Computed values

Task: estimate the r²SCAN result for orthorhombic ZnCd3Te4 (Amm2) (uniaxial [100] strain of -1.5%).
Answer: strain energy 1.062 meV per atom and uniaxial stress (+ tensile, − compressive) -0.680 GPa

Task: estimate the r²SCAN result for tetragonal PtSr2H4 (I4/mmm) (-1% (001) biaxial strain).
Answer: strain energy 0.916 meV per atom and direction-averaged in-plane stress σip (positive for tension) -1.012 GPa

Task: estimate the r2SCAN+rVV10 result for monoclinic Cd2K2OSe2 (C2/m) (+3% equibiaxial strain in (010), other strain components zero).
Answer: strain energy 9.020 meV per atom and direction-averaged in-plane stress σip (positive for tension) 1.823 GPa

Task: estimate the r2SCAN-L result for AlVO4 (F-43m) (+2% biaxial strain in the (001) plane).
Answer: strain energy 3.183 meV per atom and direction-averaged in-plane stress σip (positive for tension) 1.471 GPa

Task: estimate the GGA-PBEsol result for cubic HgMg3Te4 (P-43m) (uniaxial [001] strain of +1.5%).
Answer: strain energy 0.495 meV per atom and uniaxial stress (+ tensile, − compressive) 0.322 GPa

Task: estimate the PET-OMat-S (machine-learned potential) result for orthorhombic CdSr2AsSb (Cmc2_1) (+1% (010) biaxial strain).
Answer: strain energy 1.472 meV per atom and direction-averaged in-plane stress σip (positive for tension) 0.708 GPa

Task: estimate the SG4 result for rhombohedral SnGe4SSe4 (R3m) (uniaxial [0001] strain of -1%) (remark: doubtful: it relaxed to a cell whose proportions differ from the given one's by over 8%).
Answer: strain energy 0.325 meV per atom and uniaxial stress (+ tensile, − compressive) -0.485 GPa

Task: estimate the GGA-PBEsol result for tetragonal Zn2PBr (I-42d) (uniaxial [001] strain of -1.5%).
Answer: strain energy 0.689 meV per atom and uniaxial stress (+ tensile, − compressive) -0.631 GPa

Q: What does CHGNet 0.3.0 (machine-learned potential) give for B2 RuAl (Pm-3m) (-3% uniaxial strain along [111])?
A: The strain energy is 5.321 meV per atom and the uniaxial stress (+ tensile, − compressive) is -4.546 GPa.

Task: estimate the Stillinger-Weber (force field) result for hexagonal ZnTe (P6_3mc) (applied [1-100]–[11-20] shear of +3.6%).
Answer: strain energy 2.362 meV per atom and tangential stress 0.764 GPa

Q: What does Hartree-Fock give for rhombohedral Zn3CdO4 (R3m) (-1.6% (11-20) biaxial strain)?
A: The strain energy is 5.029 meV per atom and the direction-averaged in-plane stress σip (positive for tension) is -3.771 GPa.

Q: What does r²SCAN give for Ca2Au2AsP (P3m1) (+1.8% shear strain between [0001] and [11-20]) (remark: doubtful)?
A: The strain energy is 0.579 meV per atom and the tangential stress is 0.478 GPa.